LiBiTeO6(210) surface in P42nm by r²SCAN+rVV10 (remark: from the mean of two faces 0.4 eV apart) => ionization potential (semilocal DFT) 7.04 eV, electron affinity (semilocal DFT) 6.37 eV
MoPd2(001) surface in C2/m by RPBE => Ead of H using RPBE -0.29 eV, E_ads of OH (RPBE) 0.88 eV, RPBE ΔΔE_ads (H − OH) -1.17 eV